monoclinic HfO2 (space group P21/c), Li_i-Si_Hf associate, defect charge of +1 / r2SCAN (remark: such values missed their lab check) / O 1s binding energy shift from the defect-free crystal in the initial-state approximation, for one atom 1.5 Å from the defect centre (lower value of 2 site types at this distance): 0.45 eV / initial-state O 1s core-level shift (CLS, binding-energy scale) from pristine bulk for one atom in the shell 1.5 Å from the defect center, higher in value of the shell's 2 site classes: 0.53 eV / O 1s E_B(defective) − E_B(pristine) in the initial-state picture for an atom 2.0 Å from the defect centre: -0.24 eV / O 1s E_B(defective) − E_B(pristine) in the initial-state picture for an atom 2.5 Å from the defect centre: 0.46 eV / initial-state chemical shift of the oxygen 1s binding energy, referenced to the perfect host, for the atom with the 3rd highest value among 3 distinct kinds located 2.7 Å from the centre of the defect: -0.55 eV / O 1s BE shift vs. defect-free bulk in the initial-state approximation (single atom 2.7 Å from the defect centre, 2nd highest in value of 3 environments at this distance): 0.45 eV